Calculations on Pd4La3Sb4 (space group Immm) with r2SCAN meta-GGA yield a net moment of 0.0 μB/atom.

With r2SCAN meta-GGA, we obtain for Hf4CsO7N (space group Cm) a net moment of 0.0 μB/atom.

Calculations on Ti8Cu2O17 (space group P-1) with r2SCAN+U yield a net moment of 0.0 μB/atom.

With r2SCAN meta-GGA, we obtain for BaSO4 (space group I41/amd) a net moment of 0.0 μB/atom.

Calculations on Mo3Ga2O12 (space group Pbcn) with r2SCAN+U yield a net moment of 0.0 μB/atom.

Calculations on CaTa3Ru4 (space group Im-3m) with r2SCAN meta-GGA yield a net moment of 0.0 μB/atom.

Calculations on ordered InSe0.25S0.75 (space group P3m1) with r2SCAN+rVV10 yield a net moment of 0.0 μB/atom.

With r2SCAN meta-GGA, we obtain for Si29S (space group I-4) a net moment of 0.0 μB/atom.

Calculations on YLaN2 (space group Pnma) with r2SCAN meta-GGA yield a net moment of 0.0 μB/atom.

With HSE06 hybrid DFT, we obtain for AlGaMg3BaGe2O10Cl2 (space group P21) a net moment of 0.0 μB/atom.

Calculations on Sc3Ni2Zn (space group Fd-3m) with r2SCAN meta-GGA yield a net moment of 0.0 μB/atom.

With r2SCAN meta-GGA, we obtain for B25C6N25 (space group Imm2) a net moment of 0.0 μB/atom.

With r2SCAN meta-GGA, we obtain for TiTa5C4 (space group C2/m) a net moment of 0.0 μB/atom.

With r2SCAN meta-GGA, we obtain for GaCo3Ti2 (space group P-3m1) a net moment of 0.3 μB/atom.

With r2SCAN meta-GGA, we obtain for Rh5NbSe (space group P4/mmm) a net moment of 0.0 μB/atom.

With r2SCAN+rVV10, we obtain for Cd2PmF7 (space group P-1) (remark: 4f moments left out) a net moment of 0.0 μB/atom.

Calculations on KZr2TiN4 (space group R-3m) with r2SCAN meta-GGA yield a net moment of 0.0 μB/atom.

Calculations on CuTe (space group F-43m) with r2SCAN meta-GGA yield a net moment of 0.0 μB/atom.

Calculations on In2Hf3C2 (space group R-3m) with r2SCAN meta-GGA yield a net moment of 0.0 μB/atom.

With DFT (PBEsol), we obtain for Sc4Mg3O9 (space group C2/m) a net moment of 0.0 μB/atom.

With r2SCAN meta-GGA, we obtain for Cu3AgO4 (space group P2/m) a net moment of 0.0 μB/atom.

Calculations on Sn7InCd7Ag16GdTe16Se16 (space group Cmm2) with r2SCAN+rVV10 (remark: the magnetic order is undecided) yield a net moment of 0.1 μB/atom.

Calculations on cristobalite-like BPO4 with HSE06 hybrid DFT yield a net moment of 0.0 μB/atom.

With r2SCAN+rVV10, we obtain for Bi2LaSbS6 (space group P21/m) a net moment of 0.0 μB/atom.